- substrate-free HfO2 film 6 cation layers thick, cut parallel to the (100) plane of the antipolar Pbca crystal, indexed on a 10.0 × 5.2 × 5.0 Å cell, with 1 HF taken up on each face per 26 Å² cell: HSE06 on r2SCAN+rVV10 geometries (remark: not checked against measurements) surface energy (mean of both faces, relative to the crystal and free HF at 0 K) 0.5 J/m2, energy relative to the bulk monoclinic (P21/c) phase and free HF at 0 K 206.8 meV per cation, energy of the crystal that it was cut from relative to the bulk monoclinic (P21/c) phase 57.8 meV per cation, energy change from the bare film (per HF taken up, negative if favorable) -2.308 eV
- a free-standing (001) film of 2 cation layers cut from monoclinic (P21/c) Hf0.5Zr0.5O2, Hf and Zr in alternate planes, bare: r2SCAN on r2SCAN+rVV10 geometries (remark: not checked against measurements; it may have no barrier to the lower form; only metastable) surface energy (mean of both faces) 1.9 J/m2, energy relative to the bulk monoclinic (P21/c) phase 1575.5 meV per cation, magnitude of the difference between its faces' vacuum levels 0.10 eV
- freestanding (111)-oriented film of cubic ZrO2 (P-43m, 4 cation layers thick), bare, held to its symmetry: one-shot HSE06 on r2SCAN+rVV10 orbitals and geometries (remark: not checked against measurements; keeps its phase only while its symmetry is held) surface energy (mean of both faces) 1.1 J/m2, energy relative to the bulk monoclinic (P21/c) phase 508.9 meV per cation
- freestanding (001)-oriented rutile TiO2 (P42/mnm) film 10 cation layers thick, 2×2 cell, with 4 NH3 taken up on each face per 84 Å² cell: r2SCAN+rVV10 (remark: not checked against measurements) surface energy (mean of both faces, relative to the crystal and free NH3 at 0 K) 0.7 J/m2